First-principles data

| Crystal | Symmetry | System | Functional | Result |
|---|---|---|---|---|
| monoclinic Ag3Cu9Sn4 | Pm, no. 6 | +4.5% strain applied along the [001] axis | PBE | density of states within about 0.4 eV of the Fermi energy 0.275 states/eV per atom; uniaxial stress (tension positive) 2.148 GPa |
| tetragonal Nb3O9Pb2Sn | P4/mmm, no. 123 | shear strain of +4.5% between the [001] and [100] directions | WC | density of states within about 0.4 eV of the Fermi energy 0.335 states/eV per atom |
| rhombohedral CoNi4Si10 | R-3m, no. 166 | +1.5% strain applied along the [0001] axis | PBE | density of states within about 0.4 eV of the Fermi energy 0.244 states/eV per atom; strain energy 1.970 meV per atom; uniaxial stress (tension positive) 3.228 GPa |
| monoclinic Si8TaTi3 | Cm, no. 8 | - | PBE | density of states within about 0.4 eV of the Fermi energy 0.334 states/eV per atom |
| C14 Mg2Y | - | - | r2SCAN | density of states within about 0.4 eV of the Fermi energy 0.954 states/eV per atom |
| trigonal Se7Sn2TeW2 | P3m1, no. 156 | - | PBE | density of states within about 0.4 eV of the Fermi energy 0.288 states/eV per atom |
| rhombohedral Co3Fe3O8 | R-3m, no. 166 | - | PBEsol | density of states within about 0.4 eV of the Fermi energy 0.843 states/eV per atom; spin polarisation in the vicinity of the Fermi level -12.12 %; largest local spin magnetic moment μ_spin 3.066 μB |
| hexagonal Fe3Li2O8Te | P6_3mc, no. 186 | - | PBE+D2 | density of states within about 0.4 eV of the Fermi energy 0.421 states/eV per atom; spin polarisation in the vicinity of the Fermi level -40.55 %; largest local spin magnetic moment μ_spin 3.560 μB |
| hexagonal Al6Au4Rb | P-6m2, no. 187 | lattice parameters set to RbAu4In6 values | PBEsol+D3 | density of states within about 0.4 eV of the Fermi energy 0.351 states/eV per atom |
| orthorhombic Co2NiRuSi8 | Cmmm, no. 65 | - | PBEsol | density of states within about 0.4 eV of the Fermi energy 0.333 states/eV per atom |
| monoclinic ReS2Se2Ti | Pm, no. 6 | - | PBE+D3(BJ) | density of states within about 0.4 eV of the Fermi energy 0.471 states/eV per atom |
| MnFePtNi9 | P4mm | - | PBEsol | density of states within about 0.4 eV of the Fermi energy 1.139 states/eV per atom; spin polarisation in the vicinity of the Fermi level -34.51 %; largest local spin magnetic moment μ_spin 3.207 μB |
| trigonal Al4As4BiIn2P | P3m1, no. 156 | - | LDA | density of states within about 0.4 eV of the Fermi energy 0.155 states/eV per atom |
| orthorhombic Cr3GeO8 | Pmmm, no. 47 | lattice parameters set to Cr3SiO8 values | PBE | density of states within about 0.4 eV of the Fermi energy 0.306 states/eV per atom; spin polarisation in the vicinity of the Fermi level 99.04 %; largest local spin magnetic moment μ_spin 1.737 μB |
| tetragonal ISb2Se8 | I422, no. 97 | - | PBE | density of states within about 0.4 eV of the Fermi energy 0.420 states/eV per atom |
| monoclinic GaLi2SbZn2 | Pm, no. 6 | - | PBE | density of states within about 0.4 eV of the Fermi energy 0.180 states/eV per atom |